DFT results

tetragonal Au5 In1 Mg4 in P4/mmm was studied in r²SCAN, where its shear elastic modulus equals 16.3 GPa, its modulus of elasticity equals 46.2 GPa and its universal elastic anisotropy index equals 1.6.
Within r²SCAN, tetragonal Mg2 Pd3 Zr1 in P4/mmm is found to have a shear elastic modulus of 34.3 GPa, a modulus of elasticity of 93.3 GPa and a universal elastic anisotropy index of 2.8.
Within r²SCAN, tetragonal Au1 Ba1 Ge2 Zn1 in I4̄m2 is found to have a shear elastic modulus of 23.5 GPa, a modulus of elasticity of 63.0 GPa and a universal elastic anisotropy index of 0.76.
Within r²SCAN, VP4 in C2/c is found to have a shear elastic modulus of 61.8 GPa, a modulus of elasticity of 141 GPa, a modulus of hydrostatic compression of 54.7 GPa and a universal elastic anisotropy index of 3.2.
Within r²SCAN, ZrTiN in C2/m is found to have a shear elastic modulus of 83.5 GPa and a universal elastic anisotropy index of 2.3.
Within r²SCAN, tetragonal Au1 Pt1 Zr4 in P4/mcc is found to have a shear elastic modulus of 21.4 GPa, a modulus of elasticity of 60.8 GPa and a universal elastic anisotropy index of 7.9.
Within r²SCAN, orthorhombic Nb1 Ni1 Rh1 Ru1 in Pmmm is found to have a shear elastic modulus of 130 GPa, a modulus of elasticity of 335 GPa, a transverse contraction ratio of 0.29, a D_calc of 10.8 g cm⁻³, a modulus of hydrostatic compression of 260 GPa and a universal elastic anisotropy index of 0.63.
BaPd4SbAs2 in P4/mmm was studied in r²SCAN, where its shear elastic modulus equals 23.5 GPa, its modulus of elasticity equals 65.1 GPa, its transverse contraction ratio equals 0.38 and its universal elastic anisotropy index equals 0.52.
Within r²SCAN, Sc2FeIn in P4/mmm is found to have a shear elastic modulus of 39.2 GPa, a modulus of elasticity of 100 GPa and a universal elastic anisotropy index of 0.29.
tetragonal Au3 Ge4 Pd1 Sr2 in P4̄m2 was studied in r²SCAN, where its shear elastic modulus equals 19.9 GPa, its modulus of elasticity equals 55.3 GPa, its transverse contraction ratio equals 0.39 and its universal elastic anisotropy index equals 0.58.
tetragonal Ag1 Mo1 Pt6 in P4/mmm was studied in r²SCAN, where its shear elastic modulus equals 87.0 GPa, its modulus of elasticity equals 234 GPa, its transverse contraction ratio equals 0.34, its D_calc equals 18.5 g cm⁻³, its modulus of hydrostatic compression equals 248 GPa and its universal elastic anisotropy index equals 0.29.
Ti2NbMo in F-43m was studied in r²SCAN, where its shear elastic modulus equals 26.4 GPa, its modulus of elasticity equals 75.1 GPa and its universal elastic anisotropy index equals 1.5.
tetragonal Co2 In1 N1 Ni1 in P4/mmm was studied in r²SCAN, where its shear elastic modulus equals 55.2 GPa, its modulus of elasticity equals 152 GPa and its universal elastic anisotropy index equals 2.7.
Within r²SCAN, Sr2CuZn4Ge3 in P-4m2 is found to have a shear elastic modulus of 29.3 GPa and a universal elastic anisotropy index of 0.53.
rhombohedral La3 Ni7 Ru2 in R3̄m was studied in r²SCAN, where its shear elastic modulus equals 48.3 GPa and its universal elastic anisotropy index equals 0.14.
Within r²SCAN, tetragonal Cr3 V5 in P4/mmm is found to have a shear elastic modulus of 62.5 GPa, a modulus of elasticity of 167 GPa and a universal elastic anisotropy index of 1.3.
Within r²SCAN, HfTi2ZnN in P4/mmm is found to have a shear elastic modulus of 67.8 GPa, a modulus of elasticity of 179 GPa and a universal elastic anisotropy index of 0.69.
YMn3Ni2 in Amm2 was studied in r²SCAN, where its shear elastic modulus equals 54.6 GPa, its modulus of elasticity equals 138 GPa, its transverse contraction ratio equals 0.26, its D_calc equals 6.56 g cm⁻³, its modulus of hydrostatic compression equals 95.9 GPa and its universal elastic anisotropy index equals 0.26.
tetragonal Ni5 P1 Sb1 in P4/mmm was studied in r²SCAN, where its shear elastic modulus equals 66.3 GPa, its modulus of elasticity equals 178 GPa, its transverse contraction ratio equals 0.35, its universal elastic anisotropy index equals 0.02 and its Pugh's ratio B/G equals 2.90.
orthorhombic Al1 B1 Fe1 in Pmma was studied in r²SCAN, where its shear elastic modulus equals 126 GPa, its modulus of elasticity equals 309 GPa and its universal elastic anisotropy index equals 0.36.
tetragonal La2 Pd4 Si1 Sn3 in P4̄m2 was studied in r²SCAN, where its shear elastic modulus equals 17.2 GPa, its modulus of elasticity equals 48.9 GPa and its universal elastic anisotropy index equals 2.2.
Within r²SCAN, orthorhombic Ni1 P1 Y2 in Amm2 is found to have a shear elastic modulus of 55.1 GPa, a modulus of elasticity of 138 GPa, a transverse contraction ratio of 0.25, a modulus of hydrostatic compression of 93.7 GPa and a universal elastic anisotropy index of 0.21.